Calculated properties

Within PBEsol, tetragonal diplatinum silicide (at 6 GPa) (remark: without LO-TO splitting) is found to have a top optical phonon of 361 cm⁻¹.